## Li5NbO5 (C2/m, no. 12)
the study of doping limits (r²SCAN, against HSE06's band edges) results
depth of the n-type pinning level below the bottom of the conduction band: 0.03 eV

## NaCu3Sn2O6 (C2/m, no. 12)
r2SCAN results
net magnetic moment μ: 0.00 μB per atom

## MgNi (Cmcm, no. 63)
r2SCAN results
enthalpy of formation: -0.01 eV atom⁻¹

## Sr2La3Ge3 (P63/mcm, no. 193)
r²SCAN+rVV10 results
remark: the magnetic order is undecided
net magnetic moment μ: 0.12 μB per atom